Calculated properties

compound	symmetry	case	functional	lattice constant a [Å]	lattice constant c [Å]	density [g/cm³]	mean distance to the nearest neighbour [Å]	shortest distance from Ag to its first shell of neighbours [Å]	longest distance from Ag to its first shell of neighbours [Å]
Ag9InSbSn	P4mm	ε_[110] = +2.4%, uniaxial	DFT (PBE)	4.273	12.87	9.380	2.974	2.973	3.068